Calculated properties

When a substrate-free HfO2 film 5 cation layers thick, cut parallel to the (-111) plane of the monoclinic P21/c crystal (NH-for-O exchange at a coverage of 4 per 44 Å² on each surface) is calculated with r2SCAN+rVV10 (remark: not checked against measurements; sensitive to the arrangement of H; the k-mesh can miss a band edge), the electron affinity (from the bulk band edge, mean of both faces) is 0.81 eV.
We ran one-shot HSE06 on r2SCAN+rVV10 orbitals and geometries on a substrate-free Hf0.5Zr0.5O2 film 6 cation layers thick, cut parallel to the (100) plane of the monoclinic P21/c crystal (Hf planes alternating with Zr planes, H2O coverage: 3 per 27 Å² cell on each face) (remark: not checked against measurements; some molecules are loosely bound and turn easily; sensitive to the arrangement of H; the k-mesh can miss a band edge) and found that its electron affinity (from the bulk band edge, mean of both faces) is 1.80 eV.
When an antipolar o-ZrO2 (010) film (Pbca, freestanding, 6 cation layers thick) (reference cell for hkl: 10.1 × 5.3 × 5.1 Å, adsorbate loading per face: 5 H2O per 51 Å²) is calculated with one-shot HSE06 on r2SCAN+rVV10 orbitals and geometries (remark: not checked against measurements; some molecules are loosely bound and turn easily; sensitive to the arrangement of H; the k-mesh can miss a band edge), the electron affinity (from the bulk band edge, mean of both faces) is 1.81 eV.
When an unsupported (210) thin film of brookite-phase TiO2 with 4 cation layers (9.2 x 5.4 x 5.1 Å reference cell for hkl, uncovered surfaces) is calculated with r2SCAN+rVV10 (remark: not checked against measurements; the k-mesh can miss a band edge), the electron affinity (from the bulk band edge, mean of both faces) is 4.80 eV.